Simulation summary

With DFT-HSE06, we obtain for C10H16Li4N2O10 (P-1, triclinic) a computed smallest direct band-gap energy Eg,dir of 6.14 eV and a bandgap calculated with spin–orbit coupling (SOC) of 6.09 eV.

With DFT-r2SCAN, we obtain for zirconium monosulfide (I41md, tetragonal) a Pugh's ratio B/G of 1.51, a vl of 6.97 km s⁻¹, a vt of 4.14 km s⁻¹, an average speed of sound of 4.58 km s⁻¹, a Debye characteristic temperature of 521 K and a κL,min of 1.2 W/(m K).

Calculations on C12H8CdCl2N2 (C2/c, monoclinic) with DFT-HSE06 yield a computed electronic band gap of 3.53 eV.

With DFT-r2SCAN, we obtain for ScHfFeNi (P4mm, tetragonal) a closest Hf–Fe contact distance of 2.66 angstrom, a closest Hf–Ni contact distance of 2.72 angstrom and a closest Sc–Fe contact distance of 2.76 angstrom.

With DFT-r2SCAN, we obtain for La3CoAlS7 (P63, hexagonal) an electric field gradient (EFG) Vzz at lanthanum nuclei of -10.4 ×10²¹ V/m², an electric field gradient asymmetry η at the lanthanum nucleus of 0.99, an abs(CQ) for La of 51.9 MHz, a La NQR frequency ν_NQR (highest line) of 9.95 MHz, an electric field gradient (EFG) Vzz at cobalt nuclei of 10.8 ×10²¹ V/m² and an electric field gradient asymmetry η at the cobalt nucleus of 0.00.

With r2SCAN shifted to the HSE06 gap + spin-orbit coupling, we obtain for Lu2Te3 (Fddd) a computed absorption onset energy minus bandgap of 1.11 eV, a photon energy at which the direct absorption coefficient reaches 10 μm⁻¹ of 2.27 eV, an absorption coefficient at 589 nm from direct transitions of 3.2 per μm and an ideal solar conversion efficiency of a 0.5 micron thick PV cell without phonon-assisted absorption of 7.9 %.

Calculations on Ti2InC (R-3m) with DFT-r2SCAN yield a 400–700 nm absorption cross section per volume of a sphere in water in the small-particle limit of 13 μm²/μm³ and a 700–1350 nm absorption cross section per volume of a sphere in water in the small-particle limit of 4.8 μm²/μm³.

Calculations on V6AuSb (Pm-3) with DFT-r2SCAN yield a bulk modulus of 134 GPa.